DFT results

According to r²SCAN+rVV10 shifted to the HSE06 gap, monoclinic CeS3 (cerium sulfide) [P21/m] has a calculated onset above band gap of 0.05 eV, an onset of direct absorption at 10 per μm of 1.92 eV, a direct absorption at 589 nm of 17 per μm and an efficiency of an ideal solar cell 0.5 μm thick by direct absorption of 26.7 %.
At the r²SCAN+rVV10 shifted to the HSE06 gap level, orthorhombic ordered CsMg0.5Zn0.5As [Ibam] shows a calculated onset above band gap of 0.74 eV, an onset of direct absorption at 10 per μm of 2.68 eV, a direct absorption at 589 nm of 2.9 per μm and an efficiency of an ideal solar cell 0.5 μm thick by direct absorption of 16.6 %.